First-principles data

Compound  Symmetry  Theory  Remark  Energy of mixing from MnSO4 and MnSeO4 in the Cmcm structure [meV/atom]
Mn2SeSO8  Amm2  BLYP+U  doubtful: it includes the strain energy of another functional's geometry  6.711